{"formula": "amorphous In-Ga oxide (In:Ga = 2:1)", "case": "O atom (bonded to 3 Ga at 1.81 to 2.00 Å), defect-free, quenched sample 6", "xc": "LAK on r2SCAN geometries", "remark": "such values missed their lab check; a learned potential made the glass", "¹⁷O quadrupole coupling C_Q (eQV_zz/h) [MHz]": 4.88}
{"formula": "amorphous InZnO_x (In/Zn = 1/3)", "case": "O atom (bonded to 1 In and 2 Zn; to 1 In and 3 Zn without the defect; 3.26 Å from the defect) at interstitial H (charge -1; as a hydroxyl; nearest metals Zn at 2.3 Å, Zn at 2.4 Å, Zn at 2.5 Å, Zn at 2.5 Å and Zn at 2.5 Å)", "xc": "LAK on r2SCAN geometries", "remark": "such values missed their lab check; a learned potential made the glass; it may ionize in a larger cell; metals trap two of the electrons, and in HSE06 such forms are almost never as stable as charge +1", "¹⁷O quadrupole coupling C_Q (eQV_zz/h) [MHz]": 4.22}
{"formula": "amorphous indium gallium zinc oxide with an atomic ratio of In:Ga:Zn = 2:1:3", "case": "O atom (of a hydroxyl; neighbours Zn at 2.05 Å (which has 5 O), Zn at 2.09 Å (5 O), In at 2.27 Å (6 O); H at 1.014 Å; 1.01 Å from the defect) at interstitial H (charge -1; as a hydroxyl; nearest metals Zn at 2.2 Å, In at 2.4 Å, In at 2.6 Å, Zn at 2.7 Å and Zn at 2.8 Å)", "xc": "LAK on r2SCAN geometries", "remark": "such values missed their lab check; a learned potential made the glass; it may ionize in a larger cell; metals trap two of the electrons, and in HSE06 such forms are almost never as stable as charge +1", "¹⁷O quadrupole coupling C_Q (eQV_zz/h) [MHz]": -4.24, "electric field gradient asymmetry parameter": 0.21}
{"formula": "amorphous InGaO_x (In/Ga = 1/5)", "case": "O atom (neighbours Ga at 1.87 Å (which has 4 O), Ga at 1.88 Å (4 O), Ga at 1.97 Å (4 O); 1.99 Å from the defect) at an O vacancy (charge +2; the missing O was bonded to 1 In and 2 Ga; nearest metals Ga at 2.1 Å, Ga at 2.3 Å, In at 2.4 Å, Ga at 3.1 Å and Ga at 3.2 Å)", "xc": "r²SCAN", "remark": "such values missed their lab check; a learned potential made the glass; includes a lasting rearrangement of the glass", "¹⁷O quadrupole coupling C_Q (eQV_zz/h) [MHz]": 4.12, "electric field gradient asymmetry parameter": 0.43}